Simulation summary

| formula | symmetry | case | theory | remark | result |
|---|---|---|---|---|---|
| aqueous half-reaction [Ce(OH)(H2O)7]³⁺ + e⁻ ⇌ [Ce(OH)(H2O)7]²⁺ | - | - | ωB97M-V/C-PCM//B3LYP-D4 with no outer waters and a literature proton hydration energy | the same calculation in ωB97M-V/SMD missed its lab check | standard electrode potential vs SHE 2.32 V |
| SiO2 on Si(111) | - | Si atom (bonded to 1 H at 1.49 Å and 3 Si at 2.34 to 2.35 Å; 0.8 Å into the Si from the interface) in a stack | PBEsol ΔSCF on HSE06 geometries | atoms' shifts narrowly missed their lab check; one small model of the interface; the frozen core made Si's shifts 12% too large in test molecules | silicon 2p binding energy minus its average over the interior of the Si layer 0.01 eV; initial-state Si 2p core-level shift with respect to the average line position in the Si interior -0.25 eV; Si 2p final-state shift vs. the mean BE inside the Si layer 0.26 eV |
| isolated neutral Ne–Ba atom pair | - | lowest-energy state found, classical scattering from the repulsive branch, as a function of c.m. collision energy | scalar-relativistic PBE0 | not checked against measurements; the basis may hold a barely bound electron too tightly | momentum-transfer cross section at 3000 eV 0.498 Å² |
| HF on bare C54-phase TiSi2(001) | - | intact molecule, surface coverage 0.64 nm^-2 | RPBE | not checked against measurements; the thin slab distorts; the surface is metastable, as it has a lower form | adsorption energy, defined as E(adsorbate/surface) − E(surface) − E(free adsorbate) -0.36 eV |
| Al3V | I4/mmm | Al_i center, D0_22 structure | PBEsol + dilute-defect thermodynamics | not checked against measurements; a host atom left its site as it relaxed; may not be converged with the cell's size | effective energy of formation of the defect at low temperature, stoichiometric crystal 5.04 eV |
| product complex for the gas-phase ligand-exchange reaction AlF3 + SiH2Cl2 → AlClF2 + SiH2ClF | - | singlet spin state | ωB97X-D3(BJ) | - | entropy minus the summed entropies of the isolated reactants, all at 1 bar and 298 K -141.6 J/(mol K); q_Hirshfeld (first reactant fragment) -0.09 e |
| AlH(CH3)2F* on γ-TiAl(110) with Al termination | - | - | optB88-vdW//rev-vdW-DF2 | the same calculation in rev-vdW-DF2 missed its lab check; some starts fell apart, so it may be short-lived | formation energy w.r.t. Al(s) + CH4(g) + HF(g) + H2(g) -1.91 eV |
| Nb in place of Hf at the 180° domain wall on (010) in polar orthorhombic (Pca21) HfO2 | - | with the tetragonal pattern reversed and the polar layers in register, which is locally Pbca, charge +1, defect at (0, 0, 0) of the non-polar parent's cell, one defect per 53 Å² of wall, wall moving with oxygen crossing the cation plane | LDA on r2SCAN+rVV10 geometries | not checked against measurements; uncorrected for its images' field, which can attract the wall | activation energy of the single wall step that crosses the defect, taken in the easier direction 0.867 eV; energy barrier for the DW to step through the point defect, hard direction of motion 0.883 eV; overall energy barrier for the domain wall to pass the defect, easier direction 0.953 eV; highest overall energy barrier for domain-wall motion past the defect in the harder direction 0.954 eV |
| gaseous SnH2⁺ | - | doublet, in loosely held pieces, cation of: tin dihydride | ωB97X-D3(BJ) | - | harmonic wave number ν̃ of vibration 1 of 3 in order of increasing energy 429 1/cm; harmonic wave number ν̃ of vibration 2 of 3 in order of increasing energy 692 1/cm; harmonic wave number ν̃ of vibration 3 of 3 in order of increasing energy 4114 1/cm |
| tetragonal-phase (P4mm) PbTiO3(001) with SrO-terminated SrRuO3(001) top and bottom contacts shorted together | - | single-domain TiO2-terminated slab at -1% biaxial misfit strain, 17 cation layers thick, cubic perovskite SrRuO3 constrained to the slab's in-plane lattice, abrupt contacts, polarization directed away from the contact where layer numbering starts | r2SCAN+rVV10 | not checked against measurements | average cation charge from Bader analysis in cation layer 7 2.31 e; average cation charge from Bader analysis in cation layer 8 1.44 e; average cation charge from Bader analysis in cation layer 9 2.31 e; average cation charge from Bader analysis in cation layer 10 1.44 e; average cation charge from Bader analysis in cation layer 11 2.31 e; average cation charge from Bader analysis in cation layer 12 1.44 e |
| InGaZnO4 | P2/m | interstitial N, Ga and Zn ordered in rows, charge +2, spin 1/2, about Cs symmetry, nucleus: In with 6 O at 2.10 to 2.39 Å, 3.07 Å from the atom with the most spin, mean of 2 alike | HSE | the sign means little, as η is near 1 | e²Qq/h of ¹¹⁵In 196 MHz; quadrupole asymmetry parameter 0.91 |
| a free-standing (001) film of 2 cation layers cut from polar orthorhombic (Pca21) HfO2 | - | polar axis c, with 2 × (O replaced by 2 F) on each face per 26 Å² cell, faces named by its polarization as cut | r2SCAN+rVV10 | not checked against measurements; the film left that phase as it relaxed, and what it became depends on the search | average Bader charge per cation in cation layer 1 from the P+ surface 2.76 e; average Bader charge per cation in cation layer 2 from the P+ surface 2.76 e |
| H3O⁺-assisted cleavage of the Si–N bond of Si(NH2)2F-NHSiH3 (a Si3N4 model cluster) by H3PO4 in water | - | associative mechanism, not the lowest pathway located, 3 additional explicit waters, preformed etchant complex at 1 mol/L | LC-ωPBE-D3(BJ)/SMD//B3LYP-D4 | this method missed its lab check; ωB97M-V's Si-N barriers are far below those from measured etch rates | largest free energy barrier at 25 °C measured from the reactants or any preceding minimum 50.5 kJ mol⁻¹ |
| amorphous mixed oxide of indium, gallium and zinc in the atomic proportions 5:1:3 | - | O atom (bonded to 2 In and 2 Zn; 3.51 Å from the defect) at interstitial H (charge -1; as a hydroxyl; nearest metals Zn at 2.4 Å, Zn at 2.4 Å, In at 2.7 Å, In at 2.7 Å and Ga at 2.7 Å) | HSE06 on r2SCAN geometries | such values missed their lab check; a learned potential made the glass; it may ionize in a larger cell; metals trap two of the electrons, and in HSE06 such forms are almost never as stable as charge +1 | ¹⁷O quadrupole coupling constant (C_Q) -3.24 MHz |
| Ni3Sn4 | C2/m | r2SCAN structure, axes b < c < a | r2SCAN + Boltzmann transport with a constant mean free path | not checked against measurements | three-axis-averaged transverse orbital Δρ/ρ(0) at Bℓ = 100 T nm (ℓ the mean free path) 1.6 %; three-axis-averaged transverse orbital Δρ/ρ(0) at Bℓ = 1000 T nm (ℓ the mean free path) 44 %; longitudinal orbital MR ratio [ρ(B) − ρ(0)]/ρ(0) at Bℓ = 100 T nm, three-axis mean 0.82 %; longitudinal orbital MR ratio [ρ(B) − ρ(0)]/ρ(0) at Bℓ = 1000 T nm, three-axis mean 23 % |
| formation of the SbI2⁺/I⁻ ion pair in electron collisions with free SbI3 molecules | - | - | PBE0-D3(BJ)//ωB97X-D3(BJ) | not checked against measurements | thermochemical reaction threshold ΔE(0 K) 6.92 eV |